Computed values

[PET-OMAD-S (machine-learned potential)] Mo2RuCu (P4mm, no. 99): Voigt–Reuss–Hill shear modulus = 53.76 GPa, E_VRH = 150.6 GPa, elastic constant C11 = 286.7 GPa, elastic constant C12 = 248.8 GPa, elastic constant C13 = 209.2 GPa, elastic constant C33 = 377.1 GPa